Computed values

r²SCAN gives a Cuᵢ center in B3 aluminum monophosphide (q = +1) an on-site force constant of Cu (in any direction) of 3.0 eV/Å².
HSE06 gives a Cuᵢ center in β-gallium sesquioxide (C2/m) (q = +1) an on-site force constant of Cu (softest direction) of 2.1 eV/Å², an on-site force constant of Cu (intermediate direction) of 6.6 eV/Å² and an on-site force constant of Cu (stiffest direction) of 36.9 eV/Å².
PBEsol predicts that a Cu(Si) center in 4H-carborundum (4H crystal, h site of the Si sublattice, uncharged defect, spin 2S = 3) (remark: from a small supercell, whose images affect the defect strongly) has an on-site force constant of Cu (softest direction) of 10.5 eV/Å², an on-site force constant of Cu (intermediate direction) of 10.9 eV/Å² and an on-site force constant of Cu (stiffest direction) of 10.9 eV/Å².
HSE06 gives Cu on B's site in cubic BAs (F-43m) (charge -2) an on-site force constant of Cu (in any direction) of 14.2 eV/Å².
HSE06 predicts that interstitial Cu in zinc-blende GaP (F-43m) (charge +1) has an on-site force constant of Cu (in any direction) of 2.9 eV/Å².
PBEsol gives a Cu(C) center in diamond (carbon) (charge state -1, 2 unpaired electrons) (remark: rough, as its spin state depends on the k-points) an on-site force constant of Cu (softest direction) of 27.7 eV/Å², an on-site force constant of Cu (intermediate direction) of 29.0 eV/Å² and an on-site force constant of Cu (stiffest direction) of 40.9 eV/Å².